Al17O21N3 (P1) | r2SCANh | computed band gap 5.89 eV